| Formula | Symmetry | System | Functional | Remark | Result |
|---|---|---|---|---|---|
| Hf2ZrSnSe8 | P2/m | neutral Se vacancy (site 4 of 4), 24-atom cell | HLE17 | - | electronic density of states near the Fermi level (within about 0.4 eV) 0.451 states/eV per atom |
| La₂VPt₃Si₄ | P4̄m2 | Zn-for-Si substitution (site 2 of 3), on 1 of 16 sublattice sites | HSEsol | - | electronic density of states near the Fermi level (within about 0.4 eV) 0.360 states/eV per atom; spin polarization near EF -3.86 %; maximum site-projected spin moment 2.301 Bohr magnetons |
| Mg₇AgSi₄ | Cm | two solute atoms far from each other | r2SCAN+rVV10 | - | electronic density of states near the Fermi level (within about 0.4 eV) 0.246 states/eV per atom |
| Pd₁₃Al₉ | P3̄m1 | Au-for-Pd substitution (site 1 of 4), on 1 of 26 sublattice sites | r2SCAN | - | electronic density of states near the Fermi level (within about 0.4 eV) 0.287 states/eV per atom |
| ordered Sc₁.₅In₀.₅N | P6₃/mmc | As-for-N substitution, on 1 of 12 sublattice sites | r2SCAN+SOC | doubtful | electronic density of states near the Fermi level (within about 0.4 eV) 0.328 states/eV per atom |
| ZrAuZn₄ | P6/mmm | Nb-for-Zr substitution, on 1 of 6 sublattice sites | PBEsol | - | electronic density of states near the Fermi level (within about 0.4 eV) 0.400 states/eV per atom |
| RuRhAlSi | F-43m | - | PBEsol | - | electronic density of states near the Fermi level (within about 0.4 eV) 0.345 states/eV per atom |
| VNi₂Al | Fm3̄m | Co-for-Ni substitution, on 1 of 16 sublattice sites | r2SCAN+rVV10 | - | electronic density of states near the Fermi level (within about 0.4 eV) 0.879 states/eV per atom; spin polarization near EF 0.89 %; maximum site-projected spin moment 1.443 Bohr magnetons |
| MgVRu₂ | P4/mmm | neutral vanadium vacancy, periodic cell with 32 atoms | PBEsol | - | electronic density of states near the Fermi level (within about 0.4 eV) 0.846 states/eV per atom |
| ordered NbMo₀.₂₅W₀.₇₅B | Cm | - | TM | - | electronic density of states near the Fermi level (within about 0.4 eV) 0.318 states/eV per atom |
| Y₆Al₂N | Fm3̄m | - | MS-PBEl | - | electronic density of states near the Fermi level (within about 0.4 eV) 0.750 states/eV per atom |
| MoSi2-type Ti2Pd | I4/mmm | La substituting for Ti, 25% La | LDA | - | electronic density of states near the Fermi level (within about 0.4 eV) 1.109 states/eV per atom |
| AlB2-type hafnium diboride | P6/mmm | Te-for-B substitution, on 1 of 16 sublattice sites | WC | - | electronic density of states near the Fermi level (within about 0.4 eV) 0.270 states/eV per atom |
| Ga₈N₃P₃Sb₂ | Cm | Fe-for-Ga substitution (site 3 of 8), with 6.25% iron | PBEsol | - | electronic density of states near the Fermi level (within about 0.4 eV) 0.216 states/eV per atom; spin polarization near EF -36.24 %; net spin magnetization integrated over the cell 3.392 Bohr magnetons; maximum site-projected spin moment 2.749 Bohr magnetons |
| TiNbCAs | P-3m1 | - | r2SCAN+SOC | - | electronic density of states near the Fermi level (within about 0.4 eV) 0.272 states/eV per atom |
| Ti₄BN₂ | Cmcm | C-for-N substitution, on 1 of 12 sublattice sites | PBEsol | - | electronic density of states near the Fermi level (within about 0.4 eV) 0.488 states/eV per atom |